* SnInAu3Ni3 [Pmm2, No. 25]: r2SCAN meta-GGA lattice constant a 2.963 Å, lattice constant b 7.533 Å, lattice constant c 6.143 Å, density 12.12 g/cm³, mean distance to the nearest neighbour 2.537 Å
* CdCoAl4 [Pmma]: GGA-PBEsol density of states within about 0.4 eV of the Fermi level 0.350 states/eV per atom